Simulation summary

[PBEsol] GeSiO4 [Pmn21], (100) surface, 8.3 Å film: calculated energy band gap = 1.17 eV
[HSE06@PBE] Cd2SeTe [P2]: calculated max. energy gap near EF = 1.240 eV, calculated energy gap between occupied and unoccupied states = 1.240 eV
[PBE+D3(BJ)] BiSbBr6 [C2], atomically thin sheet, 1-layer-thick film: EA = 4.19 eV
[revPBE] C49-TiSi2: near-Fermi-level density of states (DOS, window half-width ≈ 0.2 eV) = 0.255 states/eV per atom
[PBEsol] WRuO4 [Cmmm], (100) slab, t_film = 13.5 Å: γ_surf = 1.43 J/m²
[rev-vdW-DF2] CdFeCl4 [C2/m], sheet, 1 layer: cleavage energy = 0.21 J/m²
[r²SCAN+D3(BJ)] zinc blende AlP [F-43m], (110) slab, t_film = 15.5 Å: EA = 4.47 eV
[PBE] PtCuAl3 [P-3m1], Zn substituting for Al (next to 6 Al, 1 Cu and 4 Pt), 1 in 18: length of lattice vector a = 4.234 Å, length of lattice vector c = 10.17 Å, ⟨dNN⟩ (dopant site, 11-fold coordination) = 2.784 Å, relative change in mean atomic volume = 0.043 %
[r2SCAN] Pb3Si2C3 [P3m1] (remark: doubtful: it includes the strain energy of another functional's geometry): formation energy from the elements = 0.50 eV per atom
[r2SCAN] bct C [I4/mmm]: conduction-band effective mass = 0.38 mₑ [experimental value: C (diamond, Fd-3m): electron mass = 0.386 m_e (single crystal, conductivity, time-resolved cyclotron resonance)]
[r2SCAN] Sn2GeSiO8 [C2]: length of lattice vector a = 6.711 Å, b lattice parameter = 10.74 Å, length of lattice vector c = 4.746 Å
[PBE] Si2GeSn [P3m1], (11-20) slab, H-terminated 6.2 Å slab: EA = 3.11 eV
[r2SCAN] Y2Pd2Pb [P4/mbm], neutral Pd interstitial, 30-atom supercell: near-Fermi-level density of states (DOS, window half-width ≈ 0.4 eV) = 0.483 states/eV per atom
[PBE] SiGe [P1], neutral Ge interstitial, 32-atom supercell: calculated max. energy gap near EF = 0.288 eV, calculated energy gap between occupied and unoccupied states = 0.000 eV [experimental value: Si0.5Ge0.5 (alloy, amorphous): optical gap = 1.45 eV (film, hydrogenated a-Si,Ge:H, about 50 at.% Ge, glow discharge, Tauc plot)]
[PBEsol] InGaBAs3 [P3m1], neutral Ga interstitial, 24-atom supercell: largest host-atom relaxation distance = 3.007 Å
[HSE06] Na2CuF4 [P2_1/c]: calculated energy gap between occupied and unoccupied states = 5.015 eV, maximum site-projected spin moment = 0.809 μ_B
[GW (G0W0@PBE)] AlGaPAs [R3m]: calculated energy band gap = 1.87 eV
[r2SCAN] NaLiCl2 [P4/mmm]: incompressibility = 32 GPa
[PBE+D3(BJ)] trigonal In2S3 [P-3m1], atomically thin sheet, thickness of 3 layers: cleavage energy = 0.32 J/m²
[HSE06@PBE] wurtzite InP [P63mc], (10-10) surface, 10.9 Å film: EA = 4.02 eV [experimental value: InP (zincblende, F-43m): electron affinity = 4.37 eV]
[LDA] hcp Ge, (0001) slab, t_film = 5.0 Å: γ_surf = 0.41 J/m² [experimental value: Ge (Fd-3m): surface energy = 1.06 J/m² ({111} implied)]
[HSE03] In3PAsSb [P3m1], (11-20) slab, t_film = 4.4 Å: ionization potential = 5.36 eV
[PBEsol] AlBSb2 [R3m]: near-Fermi-level density of states (DOS, window half-width ≈ 0.2 eV) = 0.078 states/eV per atom
[PBE+D3(BJ)] In2GaS4 [P3m1], atomically thin sheet, 1-layer-thick film: formation energy from the elements = -0.56 eV per atom
[HSEsol] BaSrSnTiO6 [Pmmm] (remark: doubtful: the step to a band edge, which was taken from another method's bands, may not hold here): calculated energy band gap = 4.19 eV
[LDA] MnTe2, (001) film, about 8 Å thick, with Ti for the outermost Mn: net magnetization = 0.33 μB/atom
[HSE06@PBE] wurtzite CdS: calculated max. energy gap near EF = 2.144 eV, calculated energy gap between occupied and unoccupied states = 2.144 eV [experimental value: band gap = 2.42 eV (hexagonal)]
[PET-OMat-S (machine-learned potential)] MnCu [R-3m], (11-20) slab, t_film = 9.0 Å (remark: not the ground state): γ_surf = 1.74 J/m²
[AM05] TaMo4 [I4/m], (110) slab, t_film = 14.9 Å (remark: doubtful: it includes the strain energy of another functional's geometry): γ_surf = 3.50 J/m²
[PBE] Ti4Cr2CN [P-3m1]: length of lattice vector a = 2.960 Å, length of lattice vector c = 13.54 Å
[LDA+U] Sr2ZrTiO6 [Fm-3m]: cell volume per atom = 12.6 Å³/atom
[PBEsol] Ta2Nb2C3 [R3m], (11-20) surface, 6.2 Å film: γ_surf = 3.60 J/m²